Simulation summary

* Sc2Pd2Ge [C2/c], (100) surface, 8.5 Å film: r2SCAN+D3(BJ)+SOC N(E) within ~0.2 eV of EF 0.587 states/eV per atom
* NbRhNi [Amm2], (100) facet, 5.8-Å-thick slab: LDA N(E) within ~0.2 eV of EF 0.733 states/eV per atom
* ZrTi₅ [P-62m]: PBEsol N(E) within ~0.2 eV of EF 1.140 states/eV per atom
* Ta₂RuSi₂ [C2/m], (001) facet, 7.9-Å-thick slab: LDA N(E) within ~0.2 eV of EF 0.859 states/eV per atom
* ScPdGa [P-6m2], (11-20) surface, 6.5 Å film: HSE06 N(E) within ~0.2 eV of EF 0.688 states/eV per atom
* RhAl₂ [P-62m]: PBEsol N(E) within ~0.2 eV of EF 0.292 states/eV per atom
* CaRuCoAs2 [I-4m2], (100) surface, 4.0 Å film: r²SCAN N(E) within ~0.2 eV of EF 0.630 states/eV per atom, spin polarization near the Fermi level 16.86 %, largest on-site spin moment 1.207 Bohr magnetons
* Fe₂Ni [Pnma], (001) facet, 11.3-Å-thick slab: PBEsol N(E) within ~0.2 eV of EF 1.159 states/eV per atom, spin polarization near the Fermi level -41.38 %, largest on-site spin moment 2.870 Bohr magnetons
* SrRuSi2, (010) film, about 8 Å thick (on the ordered crystal's own axes), with Fe for the outermost Ru: r²SCAN N(E) within ~0.2 eV of EF 0.394 states/eV per atom, spin polarization near the Fermi level 1.77 %, largest on-site spin moment 2.309 Bohr magnetons
* Rh₂Pt [P-3m1], (0001) facet, 6.6-Å-thick slab: TM N(E) within ~0.2 eV of EF 2.057 states/eV per atom
* ScNi₂B₂C [I4/mmm], (100) facet, 6.7-Å-thick slab: PBEsol N(E) within ~0.2 eV of EF 0.568 states/eV per atom
* Ba₂Pd₆AlSb [R-3m], (11-20) facet, 13.7-Å-thick slab: vdW-DF3-opt2 (remark: doubtful: the cells may differ in a second way, such as a distortion that only some of them made, so their differences needn't come from the stated change) N(E) within ~0.2 eV of EF 0.481 states/eV per atom